Calculated properties

* Ce2Ni3CuSi4 (P-4m2): DFT-r2SCAN principal EFG component V_zz at the Cu site -0.87 ×10²¹ V/m², EFG asymmetry parameter η at the Cu site 0.08, magnitude of the Cu quadrupole coupling constant 4.61 MHz, maximum copper nuclear quadrupole resonance (NQR) frequency 2.31 MHz
* RhLiK2H6 (P-3m1): DFT-r2SCAN principal EFG component V_zz at the K site 2.55 ×10²¹ V/m², EFG asymmetry parameter η at the K site 0.00, magnitude of the K quadrupole coupling constant 3.72 MHz, maximum potassium nuclear quadrupole resonance (NQR) frequency 1.86 MHz, principal EFG component V_zz at the Li site -0.31 ×10²¹ V/m², EFG asymmetry parameter η at the Li site 0.00
* C3HI2NS (P21/c): r²SCAN+rVV10 energy above hull (E_hull) 386 meV atom⁻¹, energy of cohesion 4.25 eV per atom, density 3.29 g/cm3, formation enthalpy with spin-orbit coupling 0.289 eV per atom
* C24H34N4NiS4 (P-1): DFT-HSE06 calculated minimum vertical gap between the valence and conduction bands 3.63 eV, calculated fundamental gap including spin–orbit effects 3.59 eV
* C10H12N2O7 (P1): r²SCAN+rVV10 N 2p orbital occupancy per atom 3.7, band center ε_2p − E_VBM of occupied N states -5.11 eV
* KCmMo2O8 (I-4): DFT-r2SCAN cell volume per atom 14.2 Å^3/atom
* Au2AgCu2 (P4/mbm): DFT-r2SCAN average Cu Bader charge 0.29 e, average Ag Bader charge 0.22 e, average Au Bader charge -0.40 e
* RbK2CeCl6 (P21/c): r²SCAN+U Rb 4p orbital occupancy per atom 6.0, band center ε_4p − E_VBM of occupied Rb states -10.42 eV, K 3p orbital occupancy per atom 6.0, band center ε_3p − E_VBM of occupied K states -13.36 eV, Ce 5d orbital occupancy per atom 1.6, Ce 4f orbital occupancy per atom 1.2
* VCs2I5Cl (Cm): DFT-HSE06 maximum absolute local magnetic moment on V (atomic-sphere integration) 1.55 μB, maximum absolute local magnetic moment on I (atomic-sphere integration) 0.21 μB
* RuHgCl6 (C2/m): r²SCAN+rVV10 DOS effective mass m*_DOS (holes) 6.6 m₀, N_v at 300 K 4.3e+20 cm^-3, splitting between the top valence band and the next same-spin band 0.40 eV
* OsY6SrBr12 (R-3): DFT-r2SCAN mean Y spin moment together with the spin it induces in its surroundings 0.35 μB, mean Os spin moment together with the spin it induces in its surroundings 0.11 μB
* Ga4RhSr (Cmcm): DFT-r2SCAN ε_2^inter(3 eV) 10, ε_2^inter(5 eV) 5.3